gas-phase reaction MoOBr3 + NH3 → MoOBr2(NH2) + HBr
functional: PBE0-D3(BJ)
remark: not checked against measurements
reaction enthalpy at 298 K: 46.4 kJ/mol
reaction entropy at 298 K and 1 bar: -6 J/(mol K)

2H-tungsten diselenide, Cl atom occupying a Se lattice site paired with a Cl atom occupying a Se lattice site, 2H polytype, experimental lattice constants, charge state 0
functional: r²SCAN
remark: such values missed their lab check, which had only other elements
initial-state W 4f binding-energy shift from the perfect crystal (mean over 3 atoms 1.7 Å from the defect's centre): 0.38 eV
initial-state Se 3d binding-energy shift from the perfect crystal (mean over 11 atoms 3.6 Å from the defect's centre): 0.08 eV
initial-state W 4f binding-energy shift from the perfect crystal (mean over 3 atoms 3.8 Å from the defect's centre): 0.11 eV

gas-phase dissociation Sn(NMe2)3 → Sn(NMe2)2 + NMe2
functional: r2SCAN-D4//ωB97X-D3(BJ)
remark: not checked against measurements
bond dissociation energy at 0 K: 0.82 eV

amorphous InGaZnO4 of low density (4.75 g/cm³), O atom (bonded to 1 In and 2 Ga; 3.47 Å from the defect) at interstitial H (charge -1; as a hydroxyl; nearest metals Ga at 2.3 Å, Zn at 2.5 Å, Ga at 2.7 Å, Ga at 2.8 Å and Zn at 3.0 Å)
functional: r²SCAN
remark: such values missed their lab check; a learned potential made the glass; it may ionize in a larger cell; metals trap two of the electrons, and in HSE06 such forms are almost never as stable as charge +1; includes a lasting rearrangement of the glass
quadrupole coupling C_Q of ¹⁷O: 5.31 MHz
field-gradient asymmetry η: 0.41

anatase TiO2 supercell of 8 formula units with 1 Sc substituting for Ti and 1 Cl for O, most stable configuration found, fully relaxed cell, monoclinic Cm, parent anatase axes with a ≤ b, monodomain, constant strain, T = 0 K
functional: LDA
remark: the same calculation in r2SCAN+rVV10 missed its lab check; functionals give different space groups; the cell is polar, so this may be a frozen ferroelectric's response
permittivity between fields of ±1 MV/cm (along b): 84.3
polarization induced by 1 MV/cm (along b): 7.38 μC/cm²
energy density stored at 1 MV/cm (along b): 2.97 J/cm³

a-SiO2 with an OH site density of 4.1 sites/nm², reaction O-H* + Ru(tmm)(CO)3 → O-Ru(CO)3(tmm·H)* (Ru(tmm)(CO)3 = tricarbonyl(trimethylenemethane)ruthenium) at a full inhibitor layer of CF3COOH (bound by CF3COOH + OH* → C2O2F3* + H2O; 3.4 per nm²), simulation cell cross-section 1.45 nm²
functional: HSE06-D3(BJ)//r2SCAN+rVV10
remark: not checked against measurements; a higher saddle may lie on the way; from a constrained structure, not a true saddle; one patch of a glass that a learned potential made; the slab has a lower form
transition-state energy (relative to the separated reactants): 1.64 eV
activation barrier (from the adsorbed state): 2.16 eV
shift of the transition-state energy by the inhibitor (inhibited less uninhibited surface, each at its best site): 1.52 eV

gaseous GeOCl2, name: dichlorooxogermanium
functional: ωB97X-D3(BJ)
zero-point energy: 0.156 eV

pristine molybdenum (110) substrate, Hf atom (in C6H18HfN3; bonded to 3 N, and to 2 Mo of the surface) of the adsorbed product of the step Hf(NMe2)4 → Hf(NMe2)3* + NMe2*, adsorbed at a surface density of 0.89 × 10¹⁴ per cm²
functional: r2SCAN+rVV10
remark: the product may have lower forms
shortest bond length Hf-N: 2.05 Å
longest bond length Hf-N: 2.16 Å
shortest bond length Hf-Mo (to the surface): 2.82 Å
longest bond length Hf-Mo (to the surface): 3.49 Å
height above the adsorbate-free surface's top heavy atom: 2.5 Å

wurtzite GaN alloyed with B at 16.7% of the cation sites, ε = -2% (biaxial), (0001) film, Ga40B8N48 SQS supercell, collective wurtzite-to-wurtzite inversion via the layered-hexagonal geometry
functional: r²SCAN
remark: the same calculation in r2SCAN+rVV10 missed its lab check; real films switch at far lower fields
intrinsic coercive field from the path's steepest slope (forward): 43.1 MV/cm
intrinsic coercive field from the path's steepest slope (backward): 40.7 MV/cm

gaseous IrCl(CO)3
functional: ωB97M-V//PBE0-D3(BJ)
ground-state spin multiplicity: 1

a-SiCN:H with 39 at.% H (modeled as Si36N22C28H54), reaction Si-C + HBr → Si-Br + H-C of one molecule with one Si-C bond, at one 1.89 Å bond picked for a low transition state, with the attacked Si bonded to 1 H, 2 N and 1 C, and the leaving C to 1 H and 3 Si at angles of 99°, 112° and 124° to the bond
functional: rev-vdW-DF2 on r2SCAN+rVV10 geometries
remark: barely checked against measurements; the glass is a bond-switching model; probably about 0.2 eV too low, to judge by coupled cluster on molecules; the highest of 2 saddles
transition-state energy (relative to the free gas and the empty glass): 0.48 eV
activation barrier (from the molecule's lowest state beside the bond): 0.98 eV

2-atom Pd nucleus on a Cu(111) substrate, lowest-energy geometry found, no chemical reaction with the support
functional: r2SCAN+rVV10
remark: this method missed its lab check; this method wrongly makes the bulk metal magnetic
energy per atom relative to the bulk metal: 0.71 eV

a-HfO2 with an OH site density of 6.7 sites/nm², reaction O-H* + Ru(EtCp)2 → O-Ru(EtCp)* + EtCpH (Ru(EtCp)2 = bis(ethylcyclopentadienyl)ruthenium) at a full inhibitor layer of butanethiol (bound by BuSH + OH* → C4H9S* + H2O; 3.3 per nm²), less one molecule per cell,, simulation cell cross-section 1.19 nm²
functional: optB88-vdW//r2SCAN+rVV10
remark: not checked against measurements; one patch of a glass that a learned potential made
reaction energy (from the separated reactants to the adsorbed products): -0.11 eV
reaction energy (from the separated reactants to the separated products): 1.73 eV

rocksalt-structured GaN with 8.33% of its cation sites taken by Ca and 8.33% by Si, 0 GPa, Ga40Ca4Si4N48 quasirandom supercell, single configuration
functional: GGA-PBEsol
remark: the same calculation in r2SCAN+rVV10 missed its lab check
energy relative to the wurtzite phase: 661.2 meV per formula unit

product complex (PC) for the abstraction GaF3(g) + SiH3(g) → GaF2(g) + SiH3F(g), S = 1/2
functional: PW6B95-D3(BJ)//ωB97X-D3(BJ)
remark: not checked against measurements
enthalpy at 298 K relative to the separated reactants: -154.3 kJ/mol

gaseous CF3SO3H, name: trifluoromethanesulfonic acid
functional: ωB97M-V without VV10//ωB97X-D3(BJ)
remark: not checked against measurements
mean static electronic polarizability: 6.95 Å³